Simulation summary

Compound  Symmetry  System  Functional  Result
WAlO4 (tungsten aluminum oxide)  Cmmm  -  GGA-PBEsol  density of electronic states g(E) within roughly 0.2 eV on either side of the Fermi level 0.205 states/eV per atom; modulus of rigidity (Hill average) 143.8 GPa; Hill Young's modulus EH 363.0 GPa; Poisson's ratio (Hill) 0.262; longitudinal sound speed in the polycrystalline material 7.635 km s⁻¹; polycrystalline shear wave velocity 4.336 km s⁻¹
Ta3VRh2 intermetallic  Fmm2  -  HISS  density of electronic states g(E) within roughly 0.2 eV on either side of the Fermi level 0.453 states/eV per atom
Sn2TiSe3Te3  Cm  -  vdW-DF3-opt2  density of electronic states g(E) within roughly 0.2 eV on either side of the Fermi level 0.357 states/eV per atom
Ga2B2N3As  R3m  -  r²SCAN+rVV10  density of electronic states g(E) within roughly 0.2 eV on either side of the Fermi level 0.135 states/eV per atom
ZrGa2-type TiAl2  -  -  optB86b-vdW  density of electronic states g(E) within roughly 0.2 eV on either side of the Fermi level 0.438 states/eV per atom
CaNiO2 (calcium nickel oxide)  P4/mmm  under 12 GPa  SCAN  density of electronic states g(E) within roughly 0.2 eV on either side of the Fermi level 0.430 states/eV per atom; average Fermi velocity 1.878 10⁵ m/s; largest single-site spin moment (m_max) 0.132 μB
W2B (ditungsten boride)  I4/mcm  uniaxial [001] strain of -0.75%  TPSS  density of electronic states g(E) within roughly 0.2 eV on either side of the Fermi level 0.586 states/eV per atom
HfZrTiRuN4  P2/m  +4.5% biaxial strain in the (001) plane  r²SCAN  density of electronic states g(E) within roughly 0.2 eV on either side of the Fermi level 0.757 states/eV per atom; ΔE vs. the undeformed cell 51.89 meV per atom; direction-averaged in-plane stress σip (positive for tension) 16.80 GPa